According to r2SCAN, Co$_7$Ir [Fm-3m, #225] has a bulk modulus of 212 GPa. According to r2SCAN, La3Bi7 [Cmmm] has a density of 9.74 g/cm³, an energy above competing phases of 73 meV/atom, a cohesive energy of 3.49 eV/atom and a states at Fermi level of 0.55 per eV per atom. According to r2SCAN, ZnSiN$_2$ [I-42d, #122] has a density of 4.93 g/cm³, an energy above competing phases of 7 meV/atom and a cohesive energy of 4.89 eV/atom. At the r²SCAN+rVV10 level, TbNiIn2 [Cmcm] shows a bulk modulus of 94 GPa.